wurtzite ZnO (P63mc), K on Zn's site, charge 0, spin 1/2, about Cs symmetry | DD-PBE0 on HSE06 geometries | net spin on all the K atoms: 0.02 electrons | net spin on all the O atoms: 0.97 electrons | net spin on all the Zn atoms: 0.01 electrons